crystal  symmetry  experiment  theory  result
(001)-oriented Pt2Ag5H4 surface  P4/mmm  -  r2SCAN+D4  vacuum work function 4.6 eV
CsBeB3O6  Pna2_1  -  r²SCAN  highest longitudinal piezoelectric stress constant 0.22 C/m²; piezoelectric charge coefficient d33 along the direction of its maximum 9.9 pC/N; g33,max 212.6 mV m/N; highest piezoelectric charge constant in shear 18.2 pC/N; piezoelectric d coefficient for hydrostatic loading 2.9 pC/N; maximum thickness-extensional electromechanical coupling k_t² 1.7 %
NaN3  Pnnm  NaN3 (R-3m): formation enthalpy 21.7 kJ/mol (298.15 K)  r²SCAN  formation energy per atom -0.1 eV per atom
HgBe2Te3  Cc  -  HSEsol  volume 25 Å³/atom
(001)-oriented MgAs2Se4 surface  C2/m  -  r²SCAN  valence band maximum below the vacuum level 5.5 eV
In2TiMoO8  P2  -  r2SCANh  calculated direct gap Eg^dir 3.50 eV; D_calc 6.02 g/cm3
AgAuSiSe3  Cc  -  r2SCAN+rVV10  r2SCAN phonon thermal conductivity in the a direction at 300 K from Boltzmann transport theory 0.49 W/m-K; lattice thermal conductivity along the b axis at 300 K (BTE, r2SCAN) 0.41 W/m-K; lattice thermal conductivity along the c axis at 300 K (BTE, r2SCAN) 0.58 W/m-K; phonon mean free path at 50% cumulative lattice thermal conductivity at 300 K (BTE, r2SCAN) 20.8 nm; isotope-pure κph at T = 300 K, averaged over directions (BTE, r2SCAN) 0.50 W/m-K; four-phonon scattering rate of heat-carrying phonons normalized to their total rate at 300 K (Boltzmann equation, r2SCAN functional) 22.6 %
(11-23)-oriented Sc2WB6 surface  R-3m  -  r²SCAN  surface energy 2.9 J/m^2